Compound & Symmetry & System & Functional & Remark & Result \\
\hline
amorphous indium gallium oxide (In:Ga = 1:1 in atomic ratio) with interstitial hydrogen & - & structure 4, 180 atoms per cell, E$_F$ = E$_C$, μ = ½E(H$_2$) & HSE06 & a learned potential made the glass; not checked against measurements & formation energy at the most stable site (charge +1) -1.17 eV; formation energy at the most stable site (charge -1, counting only the hydride at -1) 0.57 eV \\
YCoIn$_5$ & P4/mmm, No. 123 & relaxed using the r2SCAN functional & r2SCAN & - & product ρλ of resistivity and mean free path (constant mean free path, along a) 16.6 ×10⁻¹⁶ Ω m²; product ρλ of resistivity and mean free path (constant mean free path, along c) 28.4 ×10⁻¹⁶ Ω m²; product ρλ of resistivity and mean free path (constant mean free path, from the conductivity's mean over directions) 19.2 ×10⁻¹⁶ Ω m² \\
amorphous WO$_3$ slab with a surface OH density of 4.1 per nm², modeling the native oxide on tungsten & - & reaction Ru(cymene)(chd) → C16H21Ru* + H* (by C-H scission; Ru(cymene)(chd) = (1,3-cyclohexadiene)(p-cymene)ruthenium), 1.46 nm² supercell & r2SCAN+rVV10 & one patch of a glass that a learned potential made & length of the new H-O bond in the product 0.97 Å; length of the new C-W bond in the product 2.12 Å \\
substitutional N at the O site in amorphous InGaZnO$_4$ quenched at 270 K/ps & - & 4-fold O site, pre-defect distances 1.83/1.99 Å to Ga and 2.21/2.45 Å to In & r2SCAN & a learned potential made the glass; not checked against measurements, and a related check on crystals missed; the RPA puts such levels lower in energy; one site in one model; may include the glass's own relaxation & transition level below conduction band (+1/-1) 0.90 eV \\
amorphous SiO2 with one OH group to six Si (modelled as Si36O75H6) & - & one H2O molecule & rev-vdW-DF2 on r2SCAN+rVV10 geometries & not checked against measurements; the glass is a bond-switching model & solution energy at the lowest site (from the free gas, negative if bound, median over 5 cells) -0.67 eV \\
Si(111), with one H on each top Si atom, after adsorbing 0.9 HCl per nm² & - & reaction HCl(g) → HCl(surface, split or whole), 1.15 nm² cell & RPBE//r2SCAN+rVV10 & r2SCAN+rVV10 missed its lab check on metals; a rebuilt layer, which a real surface needn't reach & mean reaction energy (from zero up to this coverage) 0.03 eV \\
the reaction CH2CC* → CHCC* + H* on Ru(0001) & - & - & optB88-vdW//rev-vdW-DF2 & not checked against measurements & reaction energy (each species adsorbed separately) 0.07 eV \\
hydrogen loss from adsorbed HCO (HCO* → CO* + H*) on the Si/Ti-terminated C54-TiSi$_2$(131) slab with bulk axes a < b < c & - & - & RPBE//rev-vdW-DF2 & - & activation barrier from the adsorbed reactant 0.65 eV \\
CH$_2$CHCHC adsorbed on θ-CuAl$_2$(001) with Al termination & - & - & optB88-vdW//rev-vdW-DF2 & the same calculation in rev-vdW-DF2 missed its lab check & formation energy (against CH4(g) and H2(g)) 3.78 eV \\
adsorbate-free Ir (111) facet & - & surface Ir atom (bonded to 9 Ir, and to 2 C and Co of the adsorbate; 0.2 Å above the adsorbate-free surface's top heavy atom) beside intact adsorbed CoCp2, adsorbate coverage of 0.98 per nm² & r2SCAN on r2SCAN+rVV10 geometries & partly dissociated, with a bond stretched by over 18% & Bader charge of Ir (ground state) -0.01 e; Bader charge of Ir (with the core hole, counting its charge) -0.16 e \\
ruthenium monosilicide & Pm-3m, No. 221 & freestanding [110]-oriented nanowire, 0.48 nm in diameter,, 6 atoms per unit cell, composition Ru$_3$Si$_3$ & RPBE on rescaled r2SCAN geometries & this method missed its lab check on elements' work functions; counted from a Fermi level inside its gap & work function 4.30 eV \\
the intermediate in the aqueous cleavage of the Si-O bond of Si(CH3)(OH)2-OH (a cluster model of a low-k organosilicate) by F⁻ & - & 3 further explicit waters, etchant at 1 mol/L, associative path; at this point: adduct & B3LYP-D4/C-PCM & - & Si-O distance (bond to the leaving group) 1.788 Å; Si-F distance (new bond) 1.787 Å; angle between the new bond and the bond to the leaving group 177 degrees \\